DFT results

additional gold atom in the amorphous Al2O3 matrix, net charge 0, mean of per-cell minimum-energy sites | r2SCAN (remark: this method missed its lab check; a learned potential made the glass) | NN distance around Au: 2.44 Å